Calculated properties

crystal; space group; case; method; remark; result; experiment
Pb4Cd2S3Se3; C2/m, no. 12; neutral Pb self-interstitial (Pb_{i}), 36-atom supercell; r²SCAN; -; "calculated widest band gap in the vicinity of the Fermi level 0.467 eV; calculated gap between the highest occupied and lowest unoccupied levels 0.000 eV"; -
TiCu4; Pnma, no. 62; (001) surface, film thickness 6.4 Å; r²SCAN; -; work function 4.78 eV; -
MnAgIn2Se4; I-42m; neutral In vacancy, 32-atom cell; GGA-PBEsol; -; "electronic DOS in a window of about ±0.4 eV centered on the Fermi energy 0.185 states/eV per atom; spin polarization ratio near the Fermi energy -50.44 %; net spin magnetic moment per cell 19.24 μB; largest local magnetic moment (spin contribution) 4.131 μB"; -
K3BP2; C2/c, no. 15; Sb dopant on a P site (Sb_{P}), site fraction 1/8; HSE06; -; "a 9.616 Å; length of lattice vector b 9.020 Å; length of lattice vector c 8.998 Å; average distance from the impurity site to its closest neighbour 2.095 Å; relative change in volume per atom 3.803 %"; -
Ti3Rh2Au; P4/mmm, no. 123; Zr dopant on a Ti site (Zr_{Ti}) (next to 8 Rh and 4 Ti), site fraction 1/12; PBEsol+DMFT; -; "largest local d moment surviving at long times in the paramagnet 0.343 μB; maximum equal-time d-shell moment 1.652 μB"; -
Te; P212121; (010) surface, 4.2 Å film; HSE06; -; valence band maximum below the vacuum level 5.15 eV; Te (P3121): ionisation energy 4.9 eV (sum of gap and electron affinity)
ReSeTe; -; Sb dopant on a Se site (Sb_{Se}) (site 1 of 2) in a sheet, site fraction 1/12; GGA-PBEsol; -; energy of substitution 1.47 eV; -
Zn3STe2; Imm2, no. 44; -; HISS; -; calculated band gap 2.36 eV; -
Co5Pt3Ni6; P3m1, no. 156; Al dopant on a Ni site (Al_{Ni}) (site 5 of 6), doped with 4.17% aluminum; GGA-PBEsol; -; "electronic DOS in a window of about ±0.4 eV centered on the Fermi energy 1.226 states/eV per atom; spin polarization ratio near the Fermi energy -63.14 %; net spin magnetic moment per cell 52.79 μB; largest local magnetic moment (spin contribution) 1.863 μB"; -
CsCu4S3; P4/mmm; Cl substituting for S (8-fold site), 8.33% Cl; GGA-PBEsol; doubtful: the average over energy may be far from the value at the Fermi level itself, and can even change the other way; electronic DOS in a window of about ±0.4 eV centered on the Fermi energy 0.454 states/eV per atom; -
YSc2Pd4Zn; R-3m, no. 166; (11-20) surface, film thickness 4.6 Å; HISS; -; calculated band gap 0.00 eV; -
Cu3AgGe2S6; P1, no. 1; -; r²SCAN; -; average distance d_avg from Ag to the 4 nearest atoms 2.506 Å; -